Simulation summary

We ran BEEF-vdW on Cd3Hg2Se4Te (R3m) and found that its energy of formation is -0.4 eV per atom.
When Sr$_{2}$La$_{2}$ZnW$_{2}$O$_{12}$ (R$\bar{3}$) is calculated with DFT-HSE06, the energy of formation is -2.8 eV per atom.
When wurtzite CdS (P63mc) is calculated with PET-OMat-S (machine-learned potential), the energy of formation is -0.6 eV per atom. In the lab, it shows a formation enthalpy of -161.9 kJ/mol (single crystal, 298 K).
When YZrNO$_{2}$ (I2$_{1}$2$_{1}$2$_{1}$) is calculated with DFT-HSE06, the energy of formation is -2.9 eV per atom.